compound & symmetry & functional & energy separation ΔE to the next valence band [eV] \\
\hline
LiTlHgF4 & P21/m & r2SCAN+rVV10 & 0.00 \\
cubic terbium stannate & Fd-3m, cubic & DFT-r2SCAN & 0.00 \\
tetragonal Ti$_3$PtSr$_4$O$_{12}$ & P4/m, tetragonal & DFT-r2SCAN & 0.31 \\
monoclinic ZnBaAs$_2$O$_7$ & P2$_1$/c, monoclinic & DFT-r2SCAN & 0.00 \\
Rb3KO2 & C2/m & r2SCAN+rVV10 & 0.00 \\
tetragonal SbBO$_4$ & I4$_1$/amd, tetragonal & DFT-r2SCAN & 0.36 \\
orthorhombic ZnSr$_2$O$_3$ & Immm, orthorhombic & DFT-r2SCAN & 0.94 \\
orthorhombic ordered CsK$_{0.5}$Na$_{0.5}$S & Ibam, orthorhombic & r2SCAN+rVV10 & 0.00 \\
triclinic Al$_3$Ba$_2$O$_6$F & P-1, triclinic & DFT-r2SCAN & 0.04 \\
monoclinic In$_2$TlCs$_3$Br$_6$ & C2/m, monoclinic & r2SCAN+rVV10 & 0.09 \\
orthorhombic Sr$_2$BaAs$_4$ & Fdd2, orthorhombic & r2SCAN+rVV10 & 0.00 \\
rhombohedral Cs$_3$TeO$_3$F$_3$ & R3, rhombohedral & DFT-r2SCAN & 0.11 \\
SrYSi4N7 & P63mc & DFT-r2SCAN & 0.33 \\
monoclinic fluorobenzoic acid & P2$_1$/c, monoclinic & r2SCAN+rVV10 & 0.00 \\
monoclinic C$_6$H$_3$ClF$_3$NO & P2$_1$/c, monoclinic & r2SCAN+rVV10 & 0.00 \\
cubic Lu$_2$BaO$_4$ & Fd-3m, cubic & DFT-r2SCAN & 0.00 \\